DFT results

PBEsol on HSE06 geometries predicts that the complex formed by O-site N and Zr-site La in monoclinic ZrO₂ (charge +1, spin 1/2, on the O site with 3 Zr at a mean 2.09 Å, about C1 symmetry, nucleus: Zr with 6 O at 2.06 to 2.29 Å and 1 N at 2.31 Å, 2.31 Å from the atom with the most spin) (remark: the isotropic part is numerically unsure by about 3 MHz; the isotropic part lacks core polarization) has an isotropic hyperfine parameter a for zirconium-91 of 8.11 MHz.